PtAl2 in Fm-3m, no. 225, Pt interstitial (Pt_i), lowest-energy non-dumbbell interstitial found, in an open site by RPBE + dilute-defect thermodynamics with r²SCAN vibrations (remark: not checked against measurements) -> lg cd at thermal equilibrium, 400 °C, stoichiometric material, cd per lattice site -5.2, log₁₀ of the thermal-equilibrium defect concentration per lattice site at 400 °C for an 0.2 at.% Al excess -9.7, log₁₀ of the thermal-equilibrium defect concentration per lattice site at 400 °C for an 0.2 at.% Pt excess -2.5
OsSi in Pm-3m, no. 221, Si interstitial (Si_i), lowest-energy non-dumbbell interstitial found, in an open site by r²SCAN + dilute-defect thermodynamics with r²SCAN vibrations (remark: not checked against measurements; uses lower magnetic states in which it wasn't relaxed) -> lg cd at thermal equilibrium, 400 °C, stoichiometric material, cd per lattice site -49.1, log₁₀ of the thermal-equilibrium defect concentration per lattice site at 400 °C for an 0.2 at.% Os excess -53.2, log₁₀ of the thermal-equilibrium defect concentration per lattice site at 400 °C for an 0.2 at.% Si excess -45.0
Ni5Al3 in Cmmm, no. 65, Ni vacancy defect (VNi), 4-fold Wyckoff position with ..2/m symmetry, setting with a < b by RPBE + dilute-defect thermodynamics with r²SCAN vibrations (remark: the same calculation in r2SCAN missed its lab check on diffusion in compounds) -> lg cd at thermal equilibrium, 400 °C, stoichiometric material, cd per lattice site -8.1, log₁₀ of the thermal-equilibrium defect concentration per lattice site at 400 °C for an 0.2 at.% Al excess -7.7, log₁₀ of the thermal-equilibrium defect concentration per lattice site at 400 °C for an 0.2 at.% Ni excess -8.6
Al3Zr in I4/mmm, Al vacancy, site of multiplicity 4 and symmetry mmm., D023 structure by PBEsol + dilute-defect thermodynamics with r²SCAN vibrations (remark: the same calculation in r2SCAN missed its lab check on diffusion in compounds) -> lg cd at thermal equilibrium, 400 °C, stoichiometric material, cd per lattice site -13.2, log₁₀ of the thermal-equilibrium defect concentration per lattice site at 400 °C for an 0.2 at.% Al excess -15.7, log₁₀ of the thermal-equilibrium defect concentration per lattice site at 400 °C for an 0.2 at.% Zr excess -10.9
Zr3Al in Pm-3m, no. 221, Zr_Al–Al_i complex, most stable of the geometries considered by r²SCAN + dilute-defect thermodynamics with r²SCAN vibrations (remark: not checked against measurements) -> lg cd at thermal equilibrium, 400 °C, stoichiometric material, cd per lattice site -26.3, log₁₀ of the thermal-equilibrium defect concentration per lattice site at 400 °C for an 0.2 at.% Al excess -27.1, log₁₀ of the thermal-equilibrium defect concentration per lattice site at 400 °C for an 0.2 at.% Zr excess -25.6
Mo3Si in Pm-3n, no. 223, Mo vacancy defect (VMo) by r²SCAN + dilute-defect thermodynamics with r²SCAN vibrations (remark: this method missed its lab check on diffusion in compounds) -> lg cd at thermal equilibrium, 400 °C, stoichiometric material, cd per lattice site -14.4, log₁₀ of the thermal-equilibrium defect concentration per lattice site at 400 °C for an 0.2 at.% Mo excess -16.9, log₁₀ of the thermal-equilibrium defect concentration per lattice site at 400 °C for an 0.2 at.% Si excess -12.0
Os2Al3 in I4/mmm, no. 139, Os interstitial (Os_i), lowest-energy non-dumbbell interstitial found, in an open site by r²SCAN + dilute-defect thermodynamics with r²SCAN vibrations (remark: not checked against measurements; uses lower magnetic states in which it wasn't relaxed) -> lg cd at thermal equilibrium, 400 °C, stoichiometric material, cd per lattice site -52.5, log₁₀ of the thermal-equilibrium defect concentration per lattice site at 400 °C for an 0.2 at.% Al excess -57.4, log₁₀ of the thermal-equilibrium defect concentration per lattice site at 400 °C for an 0.2 at.% Os excess -47.6
Mo in Im-3m, Mo vacancy by r²SCAN + dilute-defect thermodynamics with r²SCAN vibrations (remark: this method missed its lab check on diffusion in compounds, but not in pure metals) -> log10 ceq (per lattice site) at 400 °C -23.0
TiSi2 in Cmcm, no. 63, Si interstitial (Si_i), lowest-energy non-dumbbell interstitial found, in an open site by RPBE + dilute-defect thermodynamics with r²SCAN vibrations (remark: not checked against measurements) -> lg cd at thermal equilibrium, 400 °C, stoichiometric material, cd per lattice site -27.5, log₁₀ of the thermal-equilibrium defect concentration per lattice site at 400 °C for an 0.2 at.% Si excess -25.7, log₁₀ of the thermal-equilibrium defect concentration per lattice site at 400 °C for an 0.2 at.% Ti excess -31.0
Pd2Si in P-62m, Si vacancy, site of multiplicity 2 and symmetry -6.. by RPBE + dilute-defect thermodynamics with r²SCAN vibrations (remark: the same calculation in r2SCAN missed its lab check on diffusion in compounds; the vibrations may not be converged with the k-points; the crystal distorts easily, so it may depend on the cell; may be far off, as the crystal is nearly unstable) -> lg cd at thermal equilibrium, 400 °C, stoichiometric material, cd per lattice site -8.9, log₁₀ of the thermal-equilibrium defect concentration per lattice site at 400 °C for an 0.2 at.% Pd excess -3.7, log₁₀ of the thermal-equilibrium defect concentration per lattice site at 400 °C for an 0.2 at.% Si excess -15.0
HfAl in Cmcm, no. 63, Al vacancy defect (VAl) by RPBE + dilute-defect thermodynamics with r²SCAN vibrations (remark: the same calculation in r2SCAN missed its lab check on diffusion in compounds) -> lg cd at thermal equilibrium, 400 °C, stoichiometric material, cd per lattice site -14.1, log₁₀ of the thermal-equilibrium defect concentration per lattice site at 400 °C for an 0.2 at.% Al excess -17.0, log₁₀ of the thermal-equilibrium defect concentration per lattice site at 400 °C for an 0.2 at.% Hf excess -11.3
Al3Nb in I4/mmm, interstitial Nb, in an open site, not as a dumbbell, lowest such form found, D022 structure by r²SCAN + dilute-defect thermodynamics with r²SCAN vibrations (remark: not checked against measurements) -> lg cd at thermal equilibrium, 400 °C, stoichiometric material, cd per lattice site -51.0, log₁₀ of the thermal-equilibrium defect concentration per lattice site at 400 °C for an 0.2 at.% Al excess -61.8, log₁₀ of the thermal-equilibrium defect concentration per lattice site at 400 °C for an 0.2 at.% Nb excess -42.9